Calculated properties

When the Au(001)/w-Al0.67Sc0.33N(0001)/Au(001) capacitor in short circuit (8 cation planes thick, ordered alloy with zigzag chains of the rarer cation, fcc Au strained to fit the film, abrupt single-domain model) is calculated with TASK on r²SCAN+rVV10 geometries (remark: not checked against measurements), the out-of-plane electric field in the film (negative if it opposes the polarization) is -3.9 MV/cm.

When a shorted Hf0.5Zr0.5O2-based FeCAP (Pca21 phase, (001) orientation) with Ir(001) electrodes (8 cation planes thick, ordered alloy, fcc Ir strained to fit the film, abrupt single-domain model, polarization counted from cubic fluorite) is calculated with PBEsol on r²SCAN+rVV10 geometries (remark: not checked against measurements; the electrode is strained by up to 7.4%; an electrode reconstructed), the out-of-plane electric field in the film (negative if it opposes the polarization) is 4.5 MV/cm.

When an MFM capacitor of tetragonal (P4mm) KNbO3 (001) with its Rh-terminated RhAl(001) top and bottom electrodes shorted (16 cation planes thick, ending in NbO2 below and KO above, CsCl-type RhAl strained to fit the film, abrupt single-domain model, polarized toward the top interface) is calculated with TASK on r²SCAN+rVV10 geometries (remark: not checked against measurements; the electrode is strained by up to 5.6%; sensitive to the k-mesh; carriers spilled into the film in r2SCAN+rVV10, so barriers and fields reflect a pinned band edge, not the interface), the out-of-plane electric field in the film (negative if it opposes the polarization) is -1.1 MV/cm.

When a shorted capacitor of tetragonal (P42/nmc) ZrO2 (100) between RuAl(110) electrodes (8 cation planes thick, clamped to the polar phase's lattice, pseudocubic indices, fourfold axis in the plane along the polar phase's long axis, CsCl-type RuAl strained to fit the film, abrupt single-domain model) is calculated with LDA on r²SCAN+rVV10 geometries (remark: not checked against measurements), the out-of-plane electric field in the film (magnitude) is 0.0 MV/cm.

We ran PBEsol on r²SCAN+rVV10 geometries on a short-circuited CoSi2(001)/Hf0.5Zr0.5O2(001)/CoSi2(001) capacitor with a ferroelectric Pca2_1 film and Si-terminated electrodes (8 cation planes thick, ordered alloy, fluorite-type CoSi2 strained to fit the film, abrupt single-domain model, polarization counted from cubic fluorite, with 1/2 N added for each outermost cation at its top interface, polarized toward the top interface) (remark: not checked against measurements; the electrode is strained by up to 5.1%) and found that its out-of-plane electric field in the film (negative if it opposes the polarization) is -2.3 MV/cm.

When a ferroelectric o-phase (Pca21) Hf0.5Zr0.5O2 (001) layer between two grounded Nb (110) contacts (8 cation planes thick, ordered alloy, bcc Nb strained to fit the film, abrupt single-domain model, polarization counted from cubic fluorite) is calculated with RPBE on r²SCAN+rVV10 geometries (remark: not checked against measurements), the out-of-plane electric field in the film (negative if it opposes the polarization) is -0.1 MV/cm.

When a shorted capacitor of polar (Pca21) Hf0.5Zr0.5O2 (001) between W(110) electrodes (8 cation planes thick, ordered alloy, bcc W strained to fit the film, abrupt single-domain model, polarization counted from cubic fluorite, with V in place of all the outermost cations and 1/2 O added for each outermost cation at its top interface, polarized toward the top interface) is calculated with LDA on r²SCAN+rVV10 geometries (remark: not checked against measurements; sensitive to spin), the out-of-plane electric field in the film (negative if it opposes the polarization) is 5.0 MV/cm.

When a capacitor at V = 0 (film: wurtzite Zn0.67Mg0.33O (0001), both electrodes: ZrN (111) with Zr termination) (8 cation planes thick, ordered alloy with zigzag chains of the rarer cation, rock-salt ZrN strained to fit the film, single domain) is calculated with r²SCAN+rVV10 (remark: not checked against measurements; an interface reacted; carriers spilled into the film in r2SCAN+rVV10, so barriers and fields reflect a pinned band edge, not the interface), the out-of-plane electric field in the film (negative if it opposes the polarization) is -4.8 MV/cm.

We ran RPBE on r²SCAN+rVV10 geometries on ferroelectric t-PbZr0.5Ti0.5O3(001) (P4mm) between (001)-oriented rhodium plates with no voltage across them (17 cation planes thick, ending in PbO, ordered alloy, fcc Rh strained to fit the film, single domain) (remark: not checked against measurements; the electrode is strained by up to 6.0%; an interface reacted) and found that its out-of-plane electric field in the film (negative if it opposes the polarization) is 0.0 MV/cm.

We ran LDA on r²SCAN+rVV10 geometries on the Mo(110)/w-Al0.67Sc0.33N(0001)/Mo(110) capacitor in short circuit (8 cation planes thick, ordered alloy with zigzag chains of the rarer cation, bcc Mo strained to fit the film, single domain, with 1/3 F added for each outermost cation at its top interface, polarized toward the top interface) (remark: not checked against measurements) and found that its out-of-plane electric field in the film (negative if it opposes the polarization) is 1.7 MV/cm.

When a shorted capacitor of polar (Pca21) ZrO2 (001) between N-ended MoN(0001) electrodes (8 cation planes thick, NiAs-type MoN strained to fit the film, abrupt single-domain model, polarization counted from cubic fluorite) is calculated with r²SCAN+rVV10 (remark: not checked against measurements; the electrode is strained by up to 7.6%; an electrode reconstructed), the out-of-plane electric field in the film (negative if it opposes the polarization) is 10.2 MV/cm.

We ran RPBE on r²SCAN+rVV10 geometries on a shorted capacitor of wurtzite ZnO (0001) between W-ended WN(0001) electrodes (8 cation planes thick, NiAs-type WN strained to fit the film, single domain) (remark: not checked against measurements; an interface reacted; carriers spilled into the film in r2SCAN+rVV10, so barriers and fields reflect a pinned band edge, not the interface) and found that its out-of-plane electric field in the film (negative if it opposes the polarization) is -7.6 MV/cm.

When a short-circuited WN(0001)/Al0.86Sc0.14N(0001)/WN(0001) capacitor with a wurtzite film and N-terminated electrodes (8 cation planes thick, ordered alloy with zigzag chains of the rarer cation, NiAs-type WN strained to fit the film, abrupt single-domain model) is calculated with TASK on r²SCAN+rVV10 geometries (remark: not checked against measurements; an electrode reconstructed), the out-of-plane electric field in the film (negative if it opposes the polarization) is 2.2 MV/cm.

When a shorted capacitor of polar (Pca21) Hf0.5Zr0.5O2 (001) on Ti-ended TiN(111) and under RuAl(110) (8 cation planes thick, ordered alloy, rock-salt TiN and CsCl-type RuAl strained to fit the film, abrupt single-domain model, polarization counted from cubic fluorite, polarized away from the top interface) is calculated with RPBE on r²SCAN+rVV10 geometries (remark: not checked against measurements; the film became distorted at an interface), the out-of-plane electric field in the film (negative if it opposes the polarization) is -6.0 MV/cm.

When a P4mm KNbO3(001) slab between two NbO2-terminated SrNbO3(001) electrodes held at the same potential (17 cation planes thick, ending in KO, cubic perovskite SrNbO3 strained to fit the film, started as one domain, polarity named as it started) is calculated with PBEsol on r²SCAN+rVV10 geometries (remark: not checked against measurements; the film split into two opposed domains, so its polarization and field are only means; sensitive to the k-mesh; carriers spilled into the film in r2SCAN+rVV10, so barriers and fields reflect a pinned band edge, not the interface; rough, as the potential in the film isn't linear), the out-of-plane electric field in the film (negative if it opposes the polarization) is 0.0 MV/cm.

We ran PBEsol on r²SCAN+rVV10 geometries on a shorted capacitor of polar (Pca21) Hf0.5Zr0.5O2 (111) between Ru(0001) electrodes (6 cation planes thick, ordered alloy, hcp Ru strained to fit the film, abrupt single-domain model, polarization counted from cubic fluorite, with Mo in place of the metal of the electrode's first plane at its top interface, polarized away from the top interface) (remark: not checked against measurements) and found that its out-of-plane electric field in the film (negative if it opposes the polarization) is 5.3 MV/cm.

When a shorted capacitor of polar (Pca21) Hf0.5Zr0.5O2 (111) between Rh(111) electrodes (6 cation planes thick, ordered alloy, fcc Rh strained to fit the film, abrupt single-domain model, polarization counted from cubic fluorite, with 1 O removed for each outermost cation at its top interface, polarized away from the top interface) is calculated with PBEsol on r²SCAN+rVV10 geometries (remark: not checked against measurements), the out-of-plane electric field in the film (negative if it opposes the polarization) is 2.7 MV/cm.

We ran LDA on r²SCAN+rVV10 geometries on a shorted capacitor of polar (Pca21) Hf0.5Zr0.5O2 (001) on Ti-ended TiN(111) and under W(110) (8 cation planes thick, ordered alloy, rock-salt TiN and bcc W strained to fit the film, abrupt single-domain model, polarization counted from cubic fluorite, polarized toward the top interface) (remark: not checked against measurements) and found that its out-of-plane electric field in the film (negative if it opposes the polarization) is 4.9 MV/cm.

When a ferroelectric o-phase (Pca21) Hf0.5Zr0.5O2 (001) layer between two grounded Ti (0001) contacts (8 cation planes thick, ordered alloy, hcp Ti strained to fit the film, abrupt single-domain model, polarization counted from cubic fluorite) is calculated with RPBE on r²SCAN+rVV10 geometries (remark: not checked against measurements; the film became distorted at an interface), the out-of-plane electric field in the film (negative if it opposes the polarization) is -2.7 MV/cm.

We ran r²SCAN+rVV10 on the TiN/o-Hf0.5Zr0.5O2/TiN stack in short circuit ((001)-oriented Pca2_1 film, Ti-terminated (111) electrodes) (8 cation planes thick, ordered alloy, rock-salt TiN strained to fit the film, abrupt single-domain model, polarization counted from cubic fluorite, with 1/2 O removed for each outermost cation at its top interface, polarized away from the top interface) (remark: not checked against measurements; the film became distorted at an interface) and found that its out-of-plane electric field in the film (negative if it opposes the polarization) is -4.0 MV/cm.

When the TiN/o-HfO2/TiN stack in short circuit ((001)-oriented Pca2_1 film, Ti-terminated (111) electrodes) (8 cation planes thick, rock-salt TiN strained to fit the film, abrupt single-domain model, polarization counted from cubic fluorite, with 1/2 O added and 1/2 H added for each outermost cation at its top interface, polarized toward the top interface) is calculated with r²SCAN+rVV10 (remark: not checked against measurements), the out-of-plane electric field in the film (negative if it opposes the polarization) is 0.2 MV/cm.

We ran LDA on r²SCAN+rVV10 geometries on a shorted capacitor of wurtzite Al0.67Sc0.33N (0001) on Mo(110) and under Ru(0001) (8 cation planes thick, ordered alloy with zigzag chains of the rarer cation, bcc Mo and hcp Ru strained to fit the film, abrupt single-domain model, polarized toward the top interface) (remark: not checked against measurements) and found that its out-of-plane electric field in the film (negative if it opposes the polarization) is 2.8 MV/cm.

When a shorted capacitor of monoclinic (P21/c) HfO2 (001) between Ir(110) electrodes (8 cation planes thick, clamped to the polar phase's lattice, twofold axis a along the polar phase's long axis, fcc Ir strained to fit the film, abrupt single-domain model) is calculated with TASK on r²SCAN+rVV10 geometries (remark: not checked against measurements), the out-of-plane electric field in the film (magnitude) is 0.0 MV/cm.

We ran PBEsol on r²SCAN+rVV10 geometries on the Rh(111)/w-Ga0.67Sc0.33N(0001)/Rh(111) capacitor in short circuit (8 cation planes thick, ordered alloy with zigzag chains of the rarer cation, fcc Rh strained to fit the film, abrupt single-domain model) (remark: not checked against measurements) and found that its out-of-plane electric field in the film (negative if it opposes the polarization) is 1.6 MV/cm.

When a ferroelectric o-phase (Pca21) HfO2 (001) layer between two grounded W (110) contacts (8 cation planes thick, bcc W strained to fit the film, abrupt single-domain model, polarization counted from cubic fluorite, with 1/2 N added for each outermost cation at its top interface, polarized toward the top interface) is calculated with RPBE on r²SCAN+rVV10 geometries (remark: not checked against measurements), the out-of-plane electric field in the film (negative if it opposes the polarization) is 1.1 MV/cm.

We ran LDA on r²SCAN+rVV10 geometries on a ferroelectric o-phase (Pca21) Hf0.5Zr0.5O2 (001) layer between two grounded Mo (110) contacts (8 cation planes thick, ordered alloy, bcc Mo strained to fit the film, abrupt single-domain model, polarization counted from cubic fluorite, with Mg in place of all the outermost cations and 1 O removed for each outermost cation at its top interface, polarized toward the top interface) (remark: not checked against measurements; the film became distorted at an interface) and found that its out-of-plane electric field in the film (negative if it opposes the polarization) is 3.4 MV/cm.

We ran PBEsol on r²SCAN+rVV10 geometries on a shorted capacitor of wurtzite AlN (0001) between Cr(001) electrodes (8 cation planes thick, bcc Cr strained to fit the film, abrupt single-domain model) (remark: not checked against measurements; sensitive to spin) and found that its out-of-plane electric field in the film (negative if it opposes the polarization) is 0.1 MV/cm.

When a short-circuited capacitor of wurtzite Al0.67Sc0.33N (0001) between a Pt(111) bottom electrode and an Au(111) top electrode (8 cation planes thick, ordered alloy with zigzag chains of the rarer cation, fcc Pt and fcc Au strained to fit the film, abrupt single-domain model, polarized toward the top interface) is calculated with LDA on r²SCAN+rVV10 geometries (remark: not checked against measurements), the out-of-plane electric field in the film (negative if it opposes the polarization) is -1.6 MV/cm.

When a capacitor at V = 0 (film: wurtzite Al0.67Sc0.33N (0001), both electrodes: TiN (111) with Ti termination) (8 cation planes thick, ordered alloy with zigzag chains of the rarer cation, rock-salt TiN strained to fit the film, abrupt single-domain model, with 1/3 N removed and 1/3 O added for each outermost cation at its top interface, polarized away from the top interface) is calculated with r²SCAN+rVV10 (remark: not checked against measurements; the electrode is strained by up to 5.6%), the out-of-plane electric field in the film (negative if it opposes the polarization) is 8.0 MV/cm.

When a shorted MFM stack of TiC(110)/o-Hf0.5Zr0.5O2(001) (Pca21)/TiC(110) (8 cation planes thick, ordered alloy, rock-salt TiC strained to fit the film, single domain, polarization counted from cubic fluorite) is calculated with LDA on r²SCAN+rVV10 geometries (remark: not checked against measurements; an electrode reconstructed; an interface reacted), the out-of-plane electric field in the film (negative if it opposes the polarization) is -2.8 MV/cm.

We ran PBEsol on r²SCAN+rVV10 geometries on a shorted capacitor of monoclinic (P21/c) Hf0.5Zr0.5O2 (001) between O-ended IrO2(100) electrodes (8 cation planes thick, ordered alloy, clamped to the polar phase's lattice, twofold axis a along the polar phase's long axis, rutile IrO2 strained to fit the film, abrupt single-domain model) (remark: not checked against measurements) and found that its out-of-plane electric field in the film (magnitude) is 1.3 MV/cm.

When a tetragonal P42/nmc Hf0.5Zr0.5O2 (100) film sandwiched between Pt(110) electrodes under short-circuit conditions (8 cation planes thick, ordered alloy, clamped to the polar phase's lattice, pseudocubic indices, fourfold axis in the plane along the polar phase's long axis, fcc Pt strained to fit the film, abrupt single-domain model) is calculated with PBEsol on r²SCAN+rVV10 geometries (remark: not checked against measurements; the electrode is strained by up to 5.7%; an electrode reconstructed), the out-of-plane electric field in the film (magnitude) is 0.2 MV/cm.